Computed values

Rh3CuAl4 (P4/mmm) by RPA@r2SCAN => formation energy -0.88 eV atom⁻¹
Fr2CuAgO4 (Amm2, #38) by r2SCAN => formation energy -0.91 eV atom⁻¹
TiMoWAl (P4mm, #99) by rSCAN => formation energy -0.22 eV atom⁻¹
Sc2PbHfO6 (R3) by HSE06 => formation energy -3.09 eV atom⁻¹
MgZn5S2Se4 (Cm, #8) by r2SCAN+D3(BJ)-ATM (remark: doubtful: it includes the strain energy of another functional's geometry) => formation energy -1.00 eV atom⁻¹
Hf2Pt3 (I4/mmm, #139) by OFR2 => formation energy -1.14 eV atom⁻¹
TiNbGaC (P63mc) by SG4 => formation energy -0.77 eV atom⁻¹
SbGaO3 (Pcca, #54) by r2SCAN+D3(BJ)-ATM => formation energy -1.71 eV atom⁻¹